Calculated properties

Compound & Space group & System & Functional & Remark & Defect–dislocation interaction energy, attraction counted as positive, Fermi energy 0.07 eV above the valence band edge [eV] & Defect–dislocation interaction energy, attraction counted as positive, Fermi energy 0.59 eV above the valence band edge [eV] \\
\hline
Si & Fd-3m & interstitial iron atom at a 90° Shockley partial dislocation, Burgers vector 1/6⟨112⟩, line along ⟨110⟩, glide plane (111), core structure: glide set, with the double-period reconstruction, one defect per 15.4 Å of line & r2SCAN & this method missed its lab check & 0.20 & 0.22 \\